compound  case  method  remark  log10 of the barrier-crossing rate in s⁻¹ per vacant site from the gas phase at 400 °C and 1 Torr  base-10 logarithm of the forward reaction rate constant (s⁻¹) from the adsorbed complex at 100 °C  base-10 logarithm of the forward reaction rate constant (s⁻¹) from the adsorbed complex at 200 °C  base-10 logarithm of the forward reaction rate constant (s⁻¹) from the adsorbed complex at 300 °C  base-10 logarithm of the forward reaction rate constant (s⁻¹) from the adsorbed complex at 400 °C
(0001)-oriented beta-Si3N4 with surface concentrations of 6.0 NH2/nm2 and 6.0 NH/nm2  reaction N-H* + BF3 → N-BF2* + HF (first ligand exchange), 1.50 nm² cell  transition-state theory on HSE06-D3(BJ)//r2SCAN+rVV10  r2SCAN+rVV10 missed its lab check on barriers; a lower path may exist  -1.2  -9.5  -4.8  -1.8  0.4